| Crystal | Symmetry | System | Theory | Remark | Result |
|---|---|---|---|---|---|
| diamond cubic silicon | Fd-3m | Cu_i, charge 0, spin 1/2, about Td symmetry, nucleus: Si with 4 Si at 2.36 Å, 7.09 Å from the atom with the most spin, mean of 4 alike | HSE06 | probably depends on the cell's size; rough, as it's sensitive to the k-mesh; the isotropic part lacks core polarization | isotropic hyperfine interaction with the ²⁹Si nucleus -6.62 MHz; anisotropic ²⁹Si hyperfine constant b (A∥ = a + 2b) -0.06 MHz |
| an extra Ir atom in amorphous GeSe2 | - | mean over cells' lowest sites | r2SCAN+rVV10 on r2SCAN geometries | not checked against measurements; a learned potential made the glass; the guest binds to a flaw of the glass in some cells | (+/0) charge transition level above the VBM 0.52 eV; (0/-) charge transition level above the VBM 0.62 eV |